Simulation summary

## Ti3Mn3GaGe2 (P-62m)
r2SCAN results
density: 6.33 g/cm3
E_coh: 4.35 eV per atom
DOS at EF: 0.40 per eV per atom

## La6PoO12 (R-3)
r2SCAN results
density: 6.52 g/cm3
energy relative to the most stable decomposition products: -58 meV atom⁻¹
E_coh: 6.31 eV per atom

## MgSb2Se2S2 (R-3m)
r²SCAN+rVV10 results
density: 4.86 g/cm3
E_coh: 3.35 eV per atom

## Cs2CdGeTe4 (I-42m)
r²SCAN+rVV10 results
density: 5.28 g/cm3
energy relative to the most stable decomposition products: -2 meV atom⁻¹
E_coh: 2.88 eV per atom

## CsSrBiO3 (P213)
r2SCAN results
density: 5.46 g/cm3
energy relative to the most stable decomposition products: 109 meV atom⁻¹
E_coh: 4.09 eV per atom

## La3Si6N11 (P4bm)
r2SCAN results
density: 4.87 g/cm3
E_coh: 6.15 eV per atom

## Sc3S4 (C2/m)
r2SCAN results
density: 3.10 g/cm3
energy relative to the most stable decomposition products: -12 meV atom⁻¹
E_coh: 5.62 eV per atom
DOS at EF: 0.30 per eV per atom

## Ba8Be24O31 (C2)
r2SCAN results
density: 4.36 g/cm3
energy relative to the most stable decomposition products: 37 meV atom⁻¹
E_coh: 5.98 eV per atom

## Sc2AsS (R-3m)
r2SCAN results
density: 4.27 g/cm3
energy relative to the most stable decomposition products: 6 meV atom⁻¹
E_coh: 5.34 eV per atom
DOS at EF: 0.37 per eV per atom

## Sc4MgAg3 (Pmmm)
r2SCAN results
density: 5.32 g/cm3
energy relative to the most stable decomposition products: 10 meV atom⁻¹
E_coh: 3.51 eV per atom
DOS at EF: 0.78 per eV per atom

## Bi2In2Te5 (P-3m1)
rev-vdW-DF2 results
density: 6.65 g/cm3
energy relative to the most stable decomposition products: 3 meV atom⁻¹

## CdGaSbTe (R3m)
r2SCAN results
density: 5.62 g/cm3
energy relative to the most stable decomposition products: 43 meV atom⁻¹

## HgSn4 (P6/mmm)
r2SCAN results
density: 8.21 g/cm3
energy relative to the most stable decomposition products: 106 meV atom⁻¹
E_coh: 2.59 eV per atom
DOS at EF: 0.42 per eV per atom

## brownmillerite Sr2Fe2O5 (Ima2)
r2SCAN results
density: 5.03 g/cm3
energy relative to the most stable decomposition products: -6 meV atom⁻¹
E_coh: 5.39 eV per atom

## ferroelectric LiNbO3 (R3c)
r2SCAN results
density: 4.64 g/cm3
energy relative to the most stable decomposition products: -27 meV atom⁻¹
E_coh: 6.10 eV per atom
measured: density 4.628 g/cm³ (ilmenite, single crystal)

## CoAl2 (Fm-3m)
r2SCAN results
density: 4.23 g/cm3
energy relative to the most stable decomposition products: 243 meV atom⁻¹
DOS at EF: 0.63 per eV per atom

## Cd2AsI (Pna21)
r²SCAN+rVV10 results
density: 5.34 g/cm3
energy relative to the most stable decomposition products: 18 meV atom⁻¹
E_coh: 2.14 eV per atom

## ZnCo3S4 (P-4m2)
r2SCAN results
density: 4.20 g/cm3
energy relative to the most stable decomposition products: 12 meV atom⁻¹
E_coh: 4.05 eV per atom

## CdZnInOF5 (Pca21)
r²SCAN+rVV10 results
density: 6.14 g/cm3
energy relative to the most stable decomposition products: 33 meV atom⁻¹
E_coh: 3.91 eV per atom

## K3O (R-3c)
r2SCAN results
density: 1.15 g/cm3
energy relative to the most stable decomposition products: 27 meV atom⁻¹
E_coh: 2.20 eV per atom
DOS at EF: 0.38 per eV per atom

## ZnAl2SiN4 (I-42m)
r2SCAN results
density: 4.09 g/cm3
energy relative to the most stable decomposition products: 8 meV atom⁻¹
E_coh: 5.35 eV per atom

## Au7InGa3Rh3O14 (P63)
r2SCAN results
density: 10.46 g/cm3
energy relative to the most stable decomposition products: 30 meV atom⁻¹
E_coh: 4.27 eV per atom

## Pb4MgTeSe4 (I4/m)
r²SCAN+rVV10 results
density: 7.56 g/cm3
energy relative to the most stable decomposition products: 55 meV atom⁻¹
E_coh: 3.48 eV per atom

## Zr2H3S2 (R3m)
r2SCAN results
density: 4.86 g/cm3
energy relative to the most stable decomposition products: 90 meV atom⁻¹
E_coh: 4.52 eV per atom
DOS at EF: 0.55 per eV per atom

## Zr2CI2 (P-3m1)
r²SCAN+D4 results
density: 6.40 g/cm3
energy relative to the most stable decomposition products: 10 meV atom⁻¹
DOS at EF: 0.15 per eV per atom

## LiPaO3 (Cmcm)
r2SCAN results
density: 8.25 g/cm3
energy relative to the most stable decomposition products: -35 meV atom⁻¹
E_coh: 6.68 eV per atom

## Ti2SnB (P63/mmc)
r2SCAN results
density: 5.85 g/cm3
energy relative to the most stable decomposition products: 122 meV atom⁻¹
E_coh: 5.24 eV per atom
DOS at EF: 0.34 per eV per atom

## Cs3SbTe4 (Pnma)
r²SCAN+rVV10 results
density: 4.56 g/cm3
energy relative to the most stable decomposition products: 7 meV atom⁻¹
E_coh: 2.76 eV per atom

## TaNbSiTe4 (P21/c)
r²SCAN+rVV10 results
density: 7.40 g/cm3
energy relative to the most stable decomposition products: 4 meV atom⁻¹
E_coh: 4.78 eV per atom

## (O2)NbF6 (Immm)
r²SCAN+rVV10 results
density: 2.91 g/cm3
energy relative to the most stable decomposition products: 51 meV atom⁻¹
E_coh: 4.20 eV per atom

## Ag2Cu4Ta2TeSe7 (Pm)
r²SCAN+rVV10 results
density: 6.42 g/cm3
energy relative to the most stable decomposition products: 28 meV atom⁻¹
E_coh: 4.30 eV per atom

## YTc3Si2 (Cccm)
r²SCAN+rVV10 results
density: 7.49 g/cm3
energy relative to the most stable decomposition products: 180 meV atom⁻¹
E_coh: 6.13 eV per atom
DOS at EF: 0.84 per eV per atom